Computed values

K₂WO₄ (C2/m, monoclinic)
functional: HSEsol
calculated largest energy gap near the Fermi level: 6.098 eV
calculated occupied-unoccupied gap: 6.098 eV

ordered W₀.₅Mo₀.₅Si₂ (C2/m, monoclinic)
functional: PET-MAD-S 1.6 (machine-learned potential)
bulk modulus B: 196 GPa